Task: estimate the MS2 result for PtPd₂Cs₂Se₄ (Fmmm, #69) (remark: doubtful: it includes the strain energy of another functional's geometry).
Answer: mixing energy relative to Cs₂Pd₃Se₄ and Cs₂Pt₃Se₄ in the Fmmm structure -2.758 meV atom⁻¹